Computed values

tetragonal LaCo2Zn2 (I4/mmm) by PBEsol+DMFT => maximum dynamically screened moment of a d shell in the paramagnetic state 0.343 μ_B, instantaneous d-shell moment (maximum over sites) 1.433 μ_B, quasiparticle mass renormalization 1.554